| crystal | symmetry | system | functional | remark | electron affinity (EA) [eV] | experimental value |
|---|---|---|---|---|---|---|
| (10-10) wurtzite zinc telluride surface | P6_3mc | 15.1 Å film | PW91 | - | 3.82 | ZnTe (cubic, F-43m): electron affinity 3.53 eV (298 K) |
| (0 0 1) silicon surface | - | 4.1 Å film, hydrogen-capped | AM05 | - | 3.44 | - |
| (11-20) Ga2AsSb surface | P3m1 | 8.4 Å film | PBE+D3(BJ) | - | 3.82 | - |
| Sn3S2Se4 | R3 | sheet, 1 layer | PBE | doubtful | 5.28 | - |
| In2AlN3 | - | film, in (100) orientation,, about 10 Å thick (on the ordered crystal's own axes), with Sb for the outermost In | PBEsol | - | 3.20 | - |
| HfReS2Te2 | Imm2 | (110) surface, 5.3 Å film | PBE | - | 4.65 | - |
| (11-20) trigonal lithium niobate surface | - | 7.7 Å film | PBEsol | - | 4.32 | LiNbO3 (R3c): electron affinity 1.5 eV |
| (0 1 0) GeSiN2O surface | Cm | 6.0 Å film | r2SCAN | - | 4.46 | - |
| (1 1 0) xenotime-type scandium arsenate surface | - | 9.7 Å film | PBE | - | 4.69 | - |
| (1 1 0) SnGe surface | F-43m | 8.6 Å film, hydrogen-capped | PBE | - | 4.02 | - |
| Sn2SiGeSe8 | - | ultrathin sheet | RPBE+D3 | - | 5.25 | - |
| Sr2TiSnO6 | I4/m | (100) surface, 11.2 Å film | HSEsol | - | 3.26 | - |
| Mg3H2Cl4 | - | film, in (100) orientation,, about 7 Å thick (on the ordered crystal's own axes), with F for the outermost Cl | PBE | - | 1.98 | - |
| HfSSe | P2/m | ultrathin sheet, 2 layers | PBE+D3(BJ) | - | 5.22 | - |
| alpha-PbF2 | Pnma | (010) surface, 7.7 Å film | r2SCAN | - | 1.97 | - |
| lithium zinc nitride | - | film, in (110) orientation,, about 10 Å thick | rSCAN | - | 3.16 | - |